First-principles data

1. LaYBi in P4/nmm, neutral La vacancy, 24-atom cell, from the pure elements: HSE06 hybrid DFT (remark: doubtful: it includes the strain energy of another functional's geometry) formation enthalpy 2.81 eV
2. HfZr4Se10 in C2/m: r2SCAN+D3(BJ) calculated widest band gap in the vicinity of the Fermi level 0.622 eV, calculated highest occupied to lowest unoccupied eigenvalue gap 0.622 eV